Computed values

According to HISS+SOC, a (110) film of Au4Si (about 8 Å thick, with Ag for the outermost Au) has a work function Φ of 3.83 eV.

At the HSE06 hybrid DFT level, a slab cut parallel to the (0001) plane of Sc₄Ir₂Si (about 15 Å thick (on the ordered crystal's own axes), with Y for the outermost Sc) shows a work function Φ of 2.28 eV.

According to DFT (PBEsol), the HfTiAuCu (110) surface (P4mm, #99) (4.6 Å film) has a work function Φ of 4.32 eV.

According to r²SCAN+rVV10, the (110) surface of CoNiCu3 (I4mm) (5.3 Å film) has a work function Φ of 4.72 eV.

At the BEEF-vdW level, Te incorporated on the Se sublattice (Te_{Se}) (2-fold site) in a sheet of WSnS₂Se₂ (12.5% Te) (remark: doubtful) shows a work function Φ of 5.94 eV.

According to r²SCAN+D3(BJ), a sheet of V2Sn2S3Se5 (Cm) (2 layers) (remark: doubtful) has a work function Φ of 5.98 eV.

At the r²SCAN+SOC level, the Cu₂SnTe₃ (010) surface (Imm2, #44) (19.3 Å film) shows a work function Φ of 4.52 eV.

According to DFT (PBEsol), the Ti₂CoGa (110) surface (P4/mmm, #123) (3.9 Å film) has a work function Φ of 4.04 eV.

At the DFT-LDA level, a slab cut parallel to the (101) plane of Zr₂Ge (about 10 Å thick, with Fe for the outermost Ge) shows a work function Φ of 3.92 eV.

According to HSE06 hybrid DFT, the Ir₄Cu (101) surface (I4/m, #87) (12.8 Å film) has a work function Φ of 4.83 eV.

According to SG4, the (110) surface of LaCu2 (I41/amd) (12.7 Å film) has a work function Φ of 3.00 eV.

According to optB86b-vdW, the NiCu₂Al₂ (010) surface (Cm, #8) (5.3 Å film) has a work function Φ of 4.54 eV.

At the r2SCAN meta-GGA level, the (10-10) surface of La3Pt2NiIn3 (P-62m) (6.6 Å film) shows a work function Φ of 2.58 eV.

At the r²SCAN+rVV10 level, the L10 VRh (110) surface (3.8 Å film) shows a work function Φ of 4.60 eV.

According to DFT-LDA, the ordered Zr₀.₅Ti₀.₅Si (100) surface (Pmn2₁, #31) (5.6 Å film) has a work function Φ of 4.14 eV.

At the DFT (PBEsol) level, the (100) surface of LaIrGe2Si (I4mm) (6.6 Å film) shows a work function Φ of 4.10 eV.